Computed values

Task: estimate the PET-OMat-S (machine-learned potential) result for a (010)-oriented Ga3BNAs3 surface (Cm, #8) (slab thickness = 5.5 Å).
Answer: surface formation energy 0.3 J/m²